Calculated properties

PBE+D3(BJ) predicts that 3R-copper indium oxide(112̄0) (9.9 Å film) (remark: doubtful: it includes the strain energy of another functional's geometry) has a surface energy per unit area of 1.12 J/m^2.